First-principles data

Compound, Case, Method, Remark, LDOS at E_F (cation plane 13) [per eV per cation], LDOS at E_F (cation plane 14) [per eV per cation], LDOS at E_F (cation plane 15) [per eV per cation], LDOS at E_F (cation plane 16) [per eV per cation], LDOS at E_F (cation plane 17) [per eV per cation]
short-circuited capacitor of tetragonal P4mm BaTiO3 (001) between a SrO-terminated SrRuO3(001) bottom electrode and a Pd(001) top electrode, "17 cation planes thick, ending in TiO2, cubic perovskite SrRuO3 and fcc Pd strained to fit the film, abrupt single-domain model, polarized away from the top interface, reached by spontaneous reversal from the opposite polarity, planes counted from the interface that the polarization points away from", r2SCAN+rVV10, not checked against measurements, 0.00032, 2.7e-05, 0.0043, 0.0011, 0.067